Simulation summary

r²SCAN run on crystal of ZnO grown under hydrogen at 10^−2 bar, anion share 0.9 and a temperature of 1100 °C, with lithium doping of 10^17 per cm³ (remark: hydrogen from H2 or its compound with the anion, whichever gives it the lower chemical potential) finished: Fermi level position at room temperature = 0.215 eV, acceptor ionization energy = 0.234 eV, log₁₀(solubility/cm⁻³) = 20.97, dopant supersaturation = -1.59 eV